Calculated properties

Calculations on the etch step (*Ge)GeCl3 → *GeCl + GeCl2(g) (GeCl2 leaving) on H/Ge(111) at a coverage of one H on every top-layer Ge atom (1.25 nm² cell) with r2SCAN+rVV10 yield a length of the new germanium–chlorine bond in the reaction product of 2.20 Å.